Si3H8* → SiH3SiH2SiH2* + H* on Co/Si-terminated CoSi(100) with 1.9 EtCp/nm² preadsorbed, periodic surface cell of 1.56 square nanometres
functional: harmonic transition-state theory on RPBE//rev-vdW-DF2
remark: it may split as it lands; the barrier may be too low, as DFT didn't follow the whole path
log10(k_1/s⁻¹), forward step, T = 200 °C: 12.9
log10(k_1/s⁻¹), forward step, T = 300 °C: 13.0
log10(k_1/s⁻¹), forward step, T = 400 °C: 13.1

monoclinic hafnium dioxide, zirconium-zirconium pair (Zr_Hf–Zr_Hf), charge -1, spin 1/2, about C1 symmetry, nucleus: Zr with 7 O at 2.09 to 2.30 Å, part of the defect and with the most spin
functional: HSE06
remark: hardly checked against measurements for such a metal; the orbital term is left out, and may be large; the isotropic part lacks core polarization
⁹¹Zr anisotropic hyperfine coupling constant b (A∥ = a + 2b): -10.5 MHz

SiO2 on the polar faces of GaN, added Si atom (bonded to 3 N at 1.76 to 1.80 Å; 0.9 Å into the GaN from the interface at the Ga face (0001) of GaN) at a Ga dangling bond (backed by three N) with Si in place of the Ga (charge +1; spin moment 1 μB; 0.9 Å into the GaN from the interface at the Ga face (0001) of GaN) in a stack
functional: HSE06 ΔSCF
remark: atoms' shifts narrowly missed their lab check; one small model of the interface; the mean of any spin-split line; the frozen core made Si's shifts 12% too large in test molecules; includes this model's interface dipole
Si 2p chemical shift from the average binding energy in the bulk-like region of the amorphous SiO2 in the absence of the defect: -0.75 eV

dysprosium(III) oxide (Dy2O3) [Ia-3], titanium interstitial defect (Ti_i)
functional: HSE06
remark: a lower state may be missing; not converged with the cell's size; less sure for a partly filled d or f shell; the host's gap may be too narrow; this method missed its lab check
(-/+) CTL above the VBM: 5.18 eV
(-/+) CTL below the CBM: 0.28 eV

solid Cd(C8H18O4)(hfac)2 (C8H18O4 has SMILES COCCOCCOCCOC), molecular crystal, C₂ᵥ⁹ (Pna2₁), Z = 4
functional: rev-vdW-DF2
⟨Cd–O⟩: 2.377 angstrom
shortest intermolecular fluorine–hydrogen contact distance: 2.45 angstrom
shortest nonbonded H...H distance between molecules: 2.24 angstrom
shortest nonbonded F...F distance between molecules: 2.78 angstrom

trimolybdenum silicide (Mo3Si) [Pm-3n], vanadium replacing molybdenum
functional: optB86b-vdW on r2SCAN geometries
remark: not checked against measurements
dissolution energy of V with elemental bulk V and Mo as reference states: -0.53 eV

non-crystalline InGaZnO4 formed by cooling at 3 kelvin per picosecond, O atom (bonded to 3 In and 1 Zn at 2.06 to 2.55 Å), pristine structure from quench run 6
functional: LAK on r2SCAN geometries
remark: such values missed their lab check; a learned potential made the glass
nuclear quadrupole coupling constant C_Q of ¹⁷O: 1.61 MHz

W(110)-(2×1) with 0.5 ML of O in threefold hollow sites, surface O atom (bonded to 3 W, and to Ti of the adsorbate; 0.3 Å above the adsorbate-free surface's top heavy atom; one of 2 alike) beside the adsorbed product of the step TiCl4 → TiCl3* + Cl*, areal coverage of 0.88 per square nanometer
functional: r2SCAN ΔSCF on r2SCAN+rVV10 geometries
remark: its lab check passed, but had no case like this; the product may have lower forms
O 1s core-level binding energy relative to E_F (calibrated against one experimental peak): 531.16 eV

β-Si3N4(0001) (NH2: 6.0 nm⁻², NH: 6.0 nm⁻²), band of the symmetric N-H stretch of NH2 bonded to Hf (3 modes per cell) at the reacting site before the step N-H* + N-Hf(NH2)3* → (N)2Hf(NH2)2* + NH3 (earlier: HfCl4 binds at N-H and loses Cl as HCl, then NH3 replaces the grafted group's Cl with NH2, releasing HCl (three times)), slab model with a cell area of 1.5 nm²
functional: r2SCAN+rVV10
remark: not checked against measurements
IR intensity per cell with the field normal to the surface: 0.3 km/mol

isolated slab with 8 metal-atom layers built from bulk P21/c Hf0.5Zr0.5O2 in the (110) orientation, layered Hf/Zr ordering, 3 adsorbed HCl per face, 38 Å² surface cell
functional: r2SCAN on r2SCAN+rVV10 geometries
remark: not checked against measurements; sensitive to the arrangement of H
vacuum-level difference ΔE_vac between the two sides (absolute value): 0.14 eV

interstitial H in the near-interface region of the Al2SiO5/GaN(0001) system, 2.5 Å into the amorphous Al2SiO5 from interface 1, the Ga face, (0001), of GaN against Al2SiO5, bonded to 1 O at charge +1, bonded to 1 Al + 1 Si at charge -1
functional: HSE06
remark: one site in one model; a metastable level; includes a wider rearrangement of the stack; this method missed its lab check
(0/-1) charge transition level above the VBM of GaN: 1.20 eV
thermodynamic transition level (0/-1), energy below the conduction band edge of GaN: 2.01 eV
(0/-1) charge transition level above the VBM of amorphous Al2SiO5: 2.02 eV
trap depth below the conduction band of amorphous Al2SiO5, 0/-1 transition: 3.69 eV

dangling bond on a Si atom bonded to three O, with H added, near the interface of SiO2 on Si(110) in model no. 2, 3.5 Å from interface 1 on the amorphous SiO2 side
functional: r2SCAN
remark: one site in one model; a lower structure may be missing; the same calculation in HSE06 missed its lab check
energy change on passivation, with atoms exchanged with H2 molecules and the Fermi level at the centre of the silicon band gap (negative if energy is released): -1.77 eV

TaSi2 [P6222], free-standing 1.2 nm thick (10-10) film, 17 atomic layers, both faces Si-terminated and cut 0.66 Å above the next Si layer, 300 K, current along [1-210], by projection on atomic spheres
functional: r2SCAN
proportion of the total ballistic conductance G_bal in atomic plane 7 from the top (a plane of silicon): 1.6 %
proportion of the total ballistic conductance G_bal in atomic plane 8 from the top (a plane of silicon): 1.2 %
proportion of the total ballistic conductance G_bal in atomic plane 9 from the top (a plane of tantalum): 14.2 %
proportion of the total ballistic conductance G_bal in atomic plane 10 from the top (a plane of silicon): 1.0 %
proportion of the total ballistic conductance G_bal in atomic plane 11 from the top (a plane of silicon): 1.8 %
proportion of the total ballistic conductance G_bal in atomic plane 12 from the top (a plane of tantalum): 10.1 %

Si-doped MgZnO2 (Pmc2₁) with 3.12% of the Mg sites replaced by Si (6.6×10²⁰ cm⁻³), ordered alloy, periodically repeated neutral dopants, lattice constants fixed at the undoped r2SCAN values, no SOC
functional: TASK on r2SCAN geometries
remark: not checked against measurements
shift caused by doping in the lowest of the levels split from the top of the valence band: -0.041 eV
Bloch spectral weight of the lowest level of the split VBM: 26 %
shift of the second-lowest VBM sublevel (doped − undoped): 0.038 eV
VBM spectral weight (second split component from the bottom): 57 %

slab model of the tetragonal ZrO2 (101) surface (P42/nmc, free-standing, 6 cation layers), Miller indices referred to the 3.6 × 3.6 × 5.2 Å cell, unpassivated, 1 Y_Zr + 1 H_i per 45 Å² surface cell, dopants in the second cation layer
functional: r2SCAN+rVV10
remark: not checked against measurements
average effective coordination number (ECN) of yttrium atoms: 7.9
average Y bond length: 2.350 angstrom
mean Bader charge q_B of yttrium: 2.26 e
nearest Y–H separation: 2.74 angstrom
mean per-bond change in bond vector at large distances from the dopants: 0.02 angstrom

reaction Ir(CH2CHCHCH2)(Cp)* → Ir(CH2CHCCH2)(Cp)* + H* on Ir(211) precovered with 7.7 NH per nm², periodic surface cell of 1.82 square nanometres
functional: rev-vdW-DF2
remark: this method missed its lab check on clean surfaces' barriers; the barrier may be too high, as the path starts above the reactants' lowest state; the clean surface was searched harder than the layer; it binds differently on the clean surface
transition-state destabilisation relative to the clean surface, both energies referenced to the gas (positive = less stable): 3.26 eV